Calculated properties

SbReVO6 (space group P21) was studied in PBE+U, where its cell volume per atom equals 13.6 Å^3/atom.

Within PBEsol, Mg$_{3}$ZnSe$_{4}$ (space group Pm$\bar{3}$m, cubic) is found to have an incompressibility of 68 GPa.

Within SevenNet-0 (machine-learned potential), V$_{2}$RuCoSi$_{2}$ (space group R$\bar{3}$m, rhombohedral) (biaxial ε$_{∥}$ = -1%, (0001) plane) is found to have a cell volume per atom of 14.5 Å^3/atom.

Hf$_{2}$N$_{2}$O (space group C2/c, monoclinic) was studied in SevenNet-0 (machine-learned potential), where its cell volume per atom equals 12.7 Å^3/atom.

Ag$_{5}$CuSn$_{2}$ (space group Pmm2, orthorhombic) (ε_[010] = -1%, uniaxial) was studied in PBEsol+D3, where its calculated band-gap energy equals 0.00 eV.

W$_{4}$S$_{5}$Se$_{3}$ (space group P3m1, trigonal) ((0001) biaxial strain, ε$_{∥}$ = -3%, ε$_{⊥}$ = 0) was studied in PBE+D3(BJ), where its orientationally averaged effective hole mass (harmonic average) equals 1.087 m_e, its strain energy equals 31.39 meV per atom and its mean in-plane stress σ$_{∥}$ (positive = tensile) equals -9.568 GPa.

Within PBEsol, anatase titanium dioxide (space group I4$_{1}$/amd, tetragonal) is found to have a relative energy vs. the P21/c polymorph of -25.48 meV per atom.

η-AuSn4 (space group Ccce) (-3.6% biaxial strain in the (100) plane, other dimensions held) was studied in PBE, where its average nearest-neighbour interatomic distance equals 2.835 Å, its d$_{min}$(Sn–first shell) equals 2.835 Å and its longest Sn–neighbour distance in the first coordination sphere equals 3.004 Å.

CsKSnCl$_{6}$ (space group F$\bar{4}$3m, cubic) was studied in rev-vdW-DF2, where its cell volume per atom equals 29.7 Å^3/atom.

Within LDA, Nb3Sn (space group Pm-3m) (at 3 GPa) is found to have a D(E) averaged from about 0.2 eV below to about 0.2 eV above E$_{F}$ of 1.009 states/eV per atom and an average band velocity magnitude at E$_{F}$ of 3.095 10⁵ m/s.

Within PBE, LiMn2N2F2 (space group Cm) (+1% biaxial strain in the (001) plane, other dimensions held) (remark: not the ground state; doubtful) is found to have a calculated band-gap energy of 0.23 eV.

Within MACE-MPA-0 (machine-learned potential), hafnium nitride (space group P6$_{3}$/mmc, hexagonal) (remark: without LO-TO splitting) is found to have a highest optical phonon frequency at Γ of 334 1/cm.